First-principles data

crystal & symmetry & system & theory & result \\
\hline
platinum ditelluride & P-3m1 & +0.5% uniaxial strain parallel to [11-20] & PET-OMat-S (machine-learned potential) & lowest optical phonon at the zone centre (negative if imaginary) 108.0 cm⁻¹ \\
CaTiAu2Ge & I-4m2 & - & DFT-LDA & energy of formation -0.55 eV per atom \\